Calculated properties

With RPBE//rev-vdW-DF2, we obtain for ligand dissociation Rh(CF<sub>3</sub>C(O)CC(CF<sub>3</sub>)O)(CO)<sub>2</sub>* → Rh(CO)<sub>2</sub>* + CF<sub>3</sub>C(O)CC(CF<sub>3</sub>)O* on the (211) facet of Rh (remark: this method puts whole depositions too far uphill) a reaction energy at infinite separation of the adsorbed species of 0.75 eV.
With RPBE//rev-vdW-DF2, we obtain for HCOOH* dissociation into HCO* and OH* on Cl-precovered Ru(0001) (5.9 Cl/nm²) (lateral cell area: 1.02 nm²) (remark: not checked against measurements) a reaction energy at infinite separation of the adsorbed species of 0.42 eV.